Simulation summary

Crystal, Case, Functional, Remark, Result
orthorhombic Hf0.5Zr0.5O2(100) on amorphous SiO2, O atom (bonded to 1 Si at 1.60 Å and 1 Zr at 2.06 Å with an angle of 103°; 2.6 Å from the defect's centre; 0.9 Å into the amorphous SiO2 from the interface) at interstitial H (charge -1; 1.1 Å into the orthorhombic Hf0.5Zr0.5O2 from the interface) in a stack, PBEsol ΔSCF on HSE06 geometries, atoms' shifts narrowly missed their lab check; one small model of the interface; the alloy is an ordered stand-in; includes this model's interface dipole, core-level O 1s binding-energy shift (relative to the mean line inside the orthorhombic Hf0.5Zr0.5O2 without the defect) -0.59 eV; initial-state part of the O 1s shift (relative to the mean line inside the orthorhombic Hf0.5Zr0.5O2 without the defect) -1.21 eV; final-state part of the O 1s CLS vs. the mean line in the interior of defect-free o-Hf0.5Zr0.5O2 0.62 eV
In2O3 (amorphous), "O atom (neighbours In at 2.06 Å (which has 5 O), In at 2.07 Å (6 O), In at 2.12 Å (6 O)), defect-free, quenched sample 4", HSE06 ΔSCF on r2SCAN geometries, not checked against measurements; a learned potential made the glass, O 1s binding energy relative to the average for oxygen in the defect-free film -0.49 eV